DFT results

B2GP-PLYP-D3(BJ)//ωB97X-D3(BJ) gives gaseous WCl5(NHMe2)⁻ (triplet, anion of: pentachloro(dimethylamine)tungsten) (remark: the singlet is spin-contaminated, so the true gap is probably about twice this) a singlet energy relative to the triplet (without ZPE) of 0.34 eV.

HSE06 band edges on the r2SCAN+rVV10 line-up gives a short-circuited TiN(111)/Al0.67Sc0.33N(0001)/TiN(111) capacitor with a wurtzite film and Ti-terminated electrodes (8 cation planes thick, ordered alloy with zigzag chains of the rarer cation, rock-salt TiN strained to fit the film, abrupt single-domain model, with 2/3 N added for each outermost cation at its top interface, polarized away from the top interface) (remark: this method missed its lab check; the electrode is strained by up to 5.6%; an electrode reconstructed) an n-type SBH (polarization away from the interface) of 2.20 eV, an EC − EF at the interface that the polarisation points towards of 2.04 eV, a φBp at the interface where P points from the electrode into the film of 2.06 eV and an EF − EV at the interface that the polarisation points towards of 2.22 eV.

DFT (PBEsol) gives anatase TiO2 ((001) film at -2% biaxial strain, space group I41/amd) (remark: not checked against measurements) a ΔE_strain relative to the unstrained structure of 23.5 meV per formula unit and a mean in-plane stress σ∥ (tension positive) of -5.4 GPa.

r2SCAN+rVV10 gives an F atom (bonded to Ti, and to Ru of the surface) of intact adsorbed TiF4 on clean RuAl(110) (θ = 1.00 nm⁻²) a F-Ti bond distance of 1.90 Å, an adsorbate–surface F–Ru bond length of 2.18 Å and a vertical position with respect to the top non-H surface atom prior to adsorption of 2.2 Å.

LAK with a full core hole on r2SCAN geometries gives an O atom (neighbours Zn at 2.02 Å (which has 3 O), Zn at 2.03 Å (5 O), In at 2.06 Å (5 O), In at 2.15 Å (5 O); 2.67 Å from the defect) at an O vacancy (charge 0; the missing O was bonded to 3 In and 1 Zn; nearest metals Zn at 1.8 Å, In at 2.0 Å, In at 2.5 Å, In at 2.7 Å and Zn at 2.8 Å) in amorphous oxide of In and Zn in the atomic ratio 1:1 (remark: such values missed their lab check; a learned potential made the glass) an O K-edge XANES onset shift (same atom, with defect minus without) of -0.42 eV and a defect-induced shift of the same atom's O K-edge absorption centroid of 0.00 eV.

r2SCAN+rVV10 predicts that the reaction HfCp2Cl2 → C10H9Cl2Hf* + H* (by C-H scission; HfCp2Cl2 = dichlorobis(cyclopentadienyl)hafnium) at a full inhibitor layer of acetic acid (bound by AcOH → C2H3O2* + ½ H2; 7.4 per nm²) on bare W(110) (1.48 nm² cell) (remark: not checked against measurements; from a constrained structure, not a true saddle; the inhibitors move aside, over an unknown barrier) has a transition-state energy relative to the separated reactants of 5.73 eV, an activation barrier from the adsorbed state of 6.28 eV and a transition-state destabilization by the inhibitor (positive if raised), inhibited minus uninhibited surface at their respective best sites of 8.06 eV.

r2SCAN+rVV10 predicts that Cr_Hf point defect in suspended monolayer 1T-HfS2 (remark: depends on the cell's size; a lower bound, as the guest's own compounds aren't counted; not checked against measurements) has an E_f (q = 0, Hf-rich, μ_Cr = μ(bcc Cr)) of 3.73 eV and an E_f (q = 0, S-rich, μ_Cr = μ(bcc Cr)) of -1.48 eV.

r2SCAN ΔSCF predicts that a hydrogen interstitial next to an oxygen interstitial (H_i–O_i) in C-type yttria (charge -1, atom: O with 1 H at 1.01 Å, 4 Y at 2.30 to 2.43 Å and 6 O at 2.44 to 2.68 Å, part of the defect) (remark: such values missed their lab check) has an O 1s binding energy shift with respect to the pristine bulk of 0.58 eV, an O 1s BE shift due to initial-state effects, relative to the perfect lattice of -0.03 eV and a final-state contribution to the O 1s core-level shift relative to the perfect crystal of 0.61 eV.

RPBE//rev-vdW-DF2 predicts that the Mo(321)-mediated dissociation MoO(N(CH3)2)_ad → Mo(N(CH3)2)_ad + O_ad (remark: this method puts whole depositions too far uphill) has an energy of reaction with all species adsorbed separately of -0.12 eV.

binary-encounter-Bethe (BEB) theory on Hartree-Fock orbitals with an ωB97M-V threshold gives gaseous IrCp(CO)(PH3) (name: carbonyl(cyclopentadienyl)(phosphine)iridium) (remark: not checked against measurements; Hartree-Fock's electronic state may differ from DFT's) a maximum total electron-impact ionization cross section of 23.7 Å² and a position of the maximum in the electron ionisation cross-section of 74 eV.

r2SCAN+rVV10 with PBEsol's Born charges and ε∞ gives the 8-formula-unit perovskite SrHfO3 cell containing 1 Sc and 1 Nb in place of Hf atoms (lowest arrangement found, stress-free, space group P-1, pseudocubic axes a ≤ b ≤ c, single domain at 0 K and fixed strain) (remark: this method missed its lab check) a smallest principal value of the zero-frequency dielectric tensor of 29.9, a second-largest eigenvalue of the total (electronic + ionic) dielectric tensor of 31.4 and a highest principal value of the static permittivity tensor of 36.9.

ωB97X-D3(BJ) predicts that gaseous MoBr3 (name: molybdenum tribromide) has a Mo–Br distance (center to ligand) of 2.373 Å and a Br–Mo–Br interatomic angle of 120 degrees.

harmonic transition-state theory on r2SCAN+rVV10//rev-vdW-DF2 predicts that the splitting of CH2C(C)CH* into CH2CC* and CH* on the tetragonal MoSi2(112) surface with silicon as the outermost layer (remark: the same calculation in rev-vdW-DF2 missed its lab check on barriers; the surface itself rearranges) has a log10(kf/s⁻¹) at 200 °C of -9.0, a log10(kf/s⁻¹) at 300 °C of -5.0, a log10(kf/s⁻¹) at 400 °C of -2.2 and a log10 of the reverse rate coefficient in s⁻¹ per surface site at 300 °C, for unit coverages of the reacting species of -1.8.

r2SCAN+rVV10 gives the Ruddlesden-Popper phase Sr3Ti2O7 ((001) film clamped to the lattice of SrVO3, space group Ccce) (remark: not checked against measurements) an avg. bond distance for Sr of 2.671 Å, a shortest nearest-neighbour bond length at Sr sites of 2.490 Å, an effective number of neighbours coordinating strontium of 9.8, a Δr_max(Sr) from the ideal site of 0.04 Å, an avg. bond distance for Ti of 1.933 Å and a shortest nearest-neighbour bond length at Ti sites of 1.911 Å.

DFT (PBEsol) predicts that an (010)-oriented 180° domain boundary in polar orthorhombic Hf0.5Zr0.5O2, space group Pca2_1 (with the tetragonal pattern kept and the polar layers in register, cations ordered in planes that alternate along c, at -3% biaxial strain across the polar axis) (remark: not checked against measurements) has a wall energy of 403.8 mJ/m², an energy barrier for collective wall migration by one step (O remains in its cation tetrahedron) of 51.9 mJ/m² and a polarization step across the wall, oxygen staying in its cation tetrahedron of 127.9 μC/cm².

r2SCAN on r2SCAN+rVV10 geometries gives a C atom (in C5H5Mg; bonded to H, 2 C and Mg; one of 5 alike) of the adsorbed product of the step O-H* + MgCp2 → O-Mg(C5H5)* + CpH on hydroxylated α-Al2O3(0001), with 15.3 bridging OH per nm² (coverage 0.73 per nm²) (remark: the product may have lower forms) a ground-state QTAIM charge of C of -0.14 e, a Bader charge on C in the core-hole state, including the charge of the hole of -1.26 e and a Bader electrons gained by the adsorbate upon core-hole creation (overestimates the charge transfer) of 0.09.